Ag1 Pb4 S4 Se4 (R3m) | PET-OMAD-S (machine-learned potential) | lowest optical phonon at the zone centre (negative if imaginary): 22.68 cm⁻¹
Ge1 O2 Sn1 (P4mm) | r2SCAN | calculated smallest direct gap: 2.380 eV